First-principles data

| Formula | Symmetry | Case | Functional | Remark | Si-29 contact hyperfine constant [MHz] | Anisotropic part b of the silicon-29 hyperfine interaction (where A∥ = a + 2b) [MHz] |
|---|---|---|---|---|---|---|
| Si-I | - | Cr_Si defect, charge -1, spin 3/2, about C3v symmetry, nucleus: Si with 3 Si at 2.32 to 2.36 Å and 1 Cr at 2.43 Å, 2.43 Å from the atom with the most spin, mean of 3 alike | DFT-HSE06 | the isotropic part lacks core polarization | 68.3 | 5.57 |
| α-quartz SiO₂ | P3₂21 | Mg_Si–P_Si pair, charge 0, spin 1/2, about C1 symmetry, nucleus: Si with 4 O at 1.60 to 1.65 Å, 1.65 Å from the atom with the most spin | DFT-HSE06 | HSE06, which gave the structure, may spread the hole too far; the isotropic part lacks core polarization | 34.1 | -0.99 |
| 4H-SiC | - | Niᵢ defect, 4H polytype, charge +2, spin 1, about C3v symmetry, nucleus: Si with 4 C at 1.87 to 1.93 Å, 3.78 Å from the atom with the most spin, mean of 3 alike | r2SCAN on HSE06 geometries | the isotropic part lacks core polarization | -5.24 | -1.04 |
| beta-Si₃N₄ | - | P_Si–V_N pair, charge +1, spin 1/2, on the N site with 3 Si at a mean 1.74 Å, about C1 symmetry, nucleus: Si with 3 N at 1.72 to 1.75 Å, 3.1 Å from the atom with the most spin | r2SCAN on HSE06 geometries | this charge is never the stable one; the isotropic part lacks core polarization | -139 | -13.5 |
| zincblende SiGe | - | Bᵢ defect, an ordered alloy, charge 0, spin 1/2, about Cs symmetry, nucleus: Si with 4 Ge at 2.37 to 2.40 Å, 5.5 Å from the atom with the most spin, mean of 2 alike | PBEsol on HSE06 geometries | this charge is never the stable one; the isotropic part lacks core polarization | -23.4 | -1.18 |